Computed values

Within r2SCAN meta-GGA, BaZnAsF (P4/nmm) is found to have an atomic volume of 21.4 A^3/atom. rhombohedral InLiCs₂Cl₆ (R3̄m) (-1.6% isotropic strain within the (0001) plane) was studied in HSE06@PBE, where its calculated energy band gap equals 4.75 eV. Within rev-vdW-DF2, orthorhombic ordered Sn₀.₅Ge₀.₅Se (Pmn2₁) (-1.5% isotropic strain within the (010) plane) is found to have a longest Sn–neighbour distance in the first coordination sphere of 2.800 angstrom and a strain perpendicular to the (010) plane of 0.720 %. Within DFT-LDA, monoclinic W₂ScCuO₈ (P2) (remark: doubtful) is found to have an electron effective mass m* of 1.52 m0.